Computed values

Crystal, Symmetry, Case, Functional, Remark, Result
"free-standing ZrO2 slab (parent phase: tetragonal P42/nmc, orientation: (101), cation layers: 6)", -, "indexed on a 3.6 × 3.6 × 5.2 Å cell, bare, doped with 1 Al for Zr and 1 F for O per 45 Å² cell, dopants in the middle layers", one-shot HSE06 on r2SCAN+rVV10 orbitals and geometries, not checked against measurements, solution energy (taking up corundum and HF and giving off monoclinic ZrO2 and H2O) 0.227 eV per Al
an α-In2Se3-type monolayer of AlInS3 (S-Al-S-In-S from the bottom), -, "the polar form is the one with its fourfold metal below, in a form that is polar, but stacked as AbBaC, on its own relaxed lattice", r2SCAN+rVV10, not checked against measurements, energy relative to the polar form -5.45 meV per 5-atom cell
Ru, P63/mmc, "Ni-O pair (Ni on Ru's site and interstitial O), 96-site supercell, 3.11 Å apart, sharing 2 host neighbours, O beside 4 Ru", PBEsol on rescaled r2SCAN geometries, not checked against measurements, binding energy (positive if they attract) 0.071 eV
third transition state in the aqueous cleavage of the Ge-O bond of Ge(OH)3-OGe(OH)3 (a cluster model of GeO2) by oxalic acid, -, "3 further explicit waters, etchant at 1 mol/L, associative path; at this point: Ge-O forms and H transfer", B3LYP-D4/C-PCM, -, Ge-O distance (bond to the leaving group) 1.811 Å; magnitude of the imaginary frequency 560 cm-1; Ge-O distance (forming bond) 2.389 Å; angle between the forming bond and the bond to the leaving group 75 degrees